crystal & method & result \\
\hline
a (10-12) grain boundary in Ru & r2SCAN (on a learned potential's structure, coarse mesh) & interfacial energy of the grain boundary 0.978 J m-2 \\
a Σ19(331) grain boundary in Ir & PET-MAD (a learned potential) & interfacial energy of the grain boundary 1.31 J m-2; excess volume ΔV/A 0.312 Å \\
a Σ17(410) grain boundary in Rh & PET-MAD (a learned potential) & interfacial energy of the grain boundary 1.52 J m-2; excess volume ΔV/A 0.306 Å \\
second atomic configuration of a Σ = 13 (510) boundary in copper & PET-MAD (a learned potential) & interfacial energy of the grain boundary 1.04 J m-2; excess volume ΔV/A 0.318 Å \\